Simulation summary

* Lu2B2N [R-3m, rhombohedral], treated as non-magnetic: r²SCAN mean atomic volume 12 A^3/atom
* orthorhombic GeS [Pnma, orthorhombic]: r2SCAN+D4 theoretical Kane parameter Ep for the transition across the lowest direct bandgap 0.16 eV
* CsRbBr5Cl [Pmn2_1, orthorhombic]: G0W0@r2SCAN (with r2SCAN's spin-orbit coupling added) theoretical G0W0+SOC direct band gap 4.60 eV, theoretical G0W0+SOC direct–fundamental gap difference 0.06 eV
* AlSi6P [R3m, rhombohedral]: r²SCAN theoretical E_gap 0.2 eV